Calculated properties

When AlBN2 (P-4m2) (+3% shear strain between [001] and [100]) is calculated with TPSS, the average electron effective mass is 0.41 mₑ.